Simulation summary

Q: What does r2SCAN give for a substitutional chlorine impurity at the selenium site in PtBi₂Se (#166) (1 out of 7)?
A: The lattice constant a is 4.023 Å, the lattice constant c is 21.85 Å, the mean distance from the doped site to its 6 nearest neighbours is 3.196 Å and the change in volume per atom is 0.464 %.

Q: What does HSE06 give for Cs₂K₂Zn₄Sb₃P (#8)?
A: The computed band gap is 0.81 eV.

Task: estimate the r2SCAN result for alpha-USi₂.
Answer: density of states within about 0.2 eV of the Fermi level 1.504 states/eV per atom

Task: estimate the r2SCAN result for neutral lithium at an interstitial site in KB₂SbO₆ (#148) (40-site supercell, all Δμ = 0 relative to the elemental phases).
Answer: formation energy -0.02 eV

Q: What does LDA give for TiNiCu4Al2 (Pmmm) (under +1% of biaxial strain in the (010) plane ({100} on the underlying tetragonal axes))?
A: The density of states within about 0.4 eV of the Fermi level is 0.567 states/eV per atom.

Q: What does r2SCAN+SOC give for a substitutional tellurium impurity at the phosphorus site (next to 2 P and 2 W) in WP₄ (#15) (1 out of 24)?
A: The density of states within about 0.4 eV of the Fermi level is 0.194 states/eV per atom.

Task: estimate the HSE03 result for the (010) face of NbRh (#11) (t_film = 11.4 Å).
Answer: work function 4.47 eV

Task: estimate the HSE06 result for Fe3CoNi2Ge3 (Amm2).
Answer: magnetic moment 1.05 μB/atom

Task: estimate the N12 result for neutral cobalt on the molybdenum site in MoCo₅ (#167) (36 atoms/cell).
Answer: density of states within about 0.4 eV of the Fermi level 1.370 states/eV per atom, spin polarisation near the Fermi level -33.51 %, net spin moment of the cell 33.1 μB and largest spin moment on one atom 1.427 μB

Task: estimate the PBEsol result for the (010) face of BaWN₃ (#12) (t_film = 5.8 Å).
Answer: ionization potential 2.69 eV

Task: estimate the LDA result for a neutral Ag interstitial in AgCr4AlS8 (F-43m) (28-atom cell) (remark: not the ground state; doubtful: the moment doesn't fit the electron count, so bands are partly filled on this k-mesh).
Answer: net spin moment of the cell 23.93 μB and largest spin moment on one atom 2.750 μB

Task: estimate the AM05 result for a neutral niobium monovacancy (site 2 of 2) in ZrNb₂N₃ (#155) (48 atoms/cell).
Answer: density of states within about 0.4 eV of the Fermi level 0.321 states/eV per atom

Task: estimate the PBEsol result for Mg₃Zn₂ (#71).
Answer: bulk modulus 51 GPa

Q: What does SG4 give for the (110) face of Ni₄ZnAl₃ (#123) (t_film = 10.1 Å)?
A: The density of states within about 0.2 eV of the Fermi level is 0.568 states/eV per atom.

Q: What does PBEsol give for a (10-11) film of VSn (about 8 Å thick, with In for the outermost Sn)?
A: The work function is 3.96 eV.

Task: estimate the r2SCAN+SOC result for the (100) face of LaSnSe (#129) (t_film = 16.7 Å).
Answer: computed band gap 0.00 eV

Q: What does PET-OMat-S (machine-learned potential) give for neutral magnesium on the indium site in MgCu₂In (#194) (32-site supercell, all Δμ = 0 relative to the elemental phases)?
A: The formation energy is 0.09 eV.

Task: estimate the PBEsol result for a substitutional boron impurity at the nitrogen site (next to 1 Mo and 5 Ta) in Ta₃MoN₄ (#10) (1 out of 16).
Answer: substitution energy 1.96 eV

Q: What does MS-PBEl give for Ni substituting for Pt (4-fold site) in Y2Pt3ZnGa4 (C222) (1 in 9) (remark: doubtful: it includes the strain energy of another functional's geometry)?
A: The substitution energy is 1.14 eV.

Q: What does LDA give for a substitutional oxygen impurity at the carbon site (next to 3 Nb and 3 V) in TaNb₄VC₃ (#156) (1 out of 12)?
A: The density of states within about 0.4 eV of the Fermi level is 0.495 states/eV per atom.

Task: estimate the PBEsol result for Zn substituting for Ga in CuGa2AsS2 (I-4m2) (1 in 10).
Answer: reflectance at 589 nm 27.81 %, refractive index at 589 nm 3.153, extinction coefficient at 589 nm 0.473, refractive index at 193 nm 1.736 and extinction coefficient at 193 nm 2.532

Q: What does HSE06 give for Cd₃PbTa₄O₁₄ (#166)?
A: The density is 8.605 g/cm³, the mean distance to the nearest neighbour is 2.049 Å, the lattice constant a is 7.392 Å, the lattice constant c is 18.26 Å, the mean distance from Pb to its 2 nearest neighbours is 2.507 Å and the mean distance from Cd to its 2 nearest neighbours is 2.200 Å.

Q: What does PBEsol give for a neutral barium monovacancy (next to 3 Ag and 4 Ga) in Ba₄Ag₃Ga (#25) (32-site supercell, all Δμ = 0 relative to the elemental phases)?
A: The formation energy is 1.83 eV.

Q: What does r2SCAN give for a substitutional zirconium impurity at the copper site in stannite-type Cu₂ZnSnS₄ (1 out of 10)?
A: The lattice constant a is 5.458 Å, the lattice constant c is 11.03 Å, the mean distance from the doped site to its 4 nearest neighbours is 2.446 Å and the change in volume per atom is 3.712 %.

Q: What does PBEsol+DMFT give for Ti₆PdIn (#200)?
A: The largest lasting moment of a d shell in the paramagnet is 0.242 μB and the largest instantaneous moment of a d shell is 1.677 μB.

Q: What does r2SCAN-L give for In₇As₅Sb₂ (#12)?
A: The density of states within about 0.4 eV of the Fermi level is 0.512 states/eV per atom.

Q: What does r2SCAN+D3(BJ) give for HfZrS₃Se (#12)?
A: The hole mass (harmonic mean over directions) is 0.763 m_e.

Q: What does LDA give for Bi₂SSeI₂ (#6)?
A: The hole mass (harmonic mean over directions) is 1.534 m_e.

Q: What does PBEsol+DMFT give for MgTaRh₂ (#139)?
A: The largest lasting moment of a d shell in the paramagnet is 0.048 μB, the largest instantaneous moment of a d shell is 1.175 μB and the mass enhancement of the quasiparticles is 1.056.

Q: What does PBEsol give for the (100) face of GdFe₂B₂ (#139) (t_film = 5.4 Å)?
A: The mean distance to the nearest neighbour is 2.089 Å, the distance between the film's outermost nuclei is 3.678 Å and the shortest distance between two atoms is 1.798 Å.

Task: estimate the PBEsol result for Cr₃MoFe₂ (#38).
Answer: volume 11.8 Å³/atom

Task: estimate the PBEsol result for the (10-10) surface of CoNi2Ga6 (P-3m1) (10.4 Å film).
Answer: surface energy 1.56 J/m2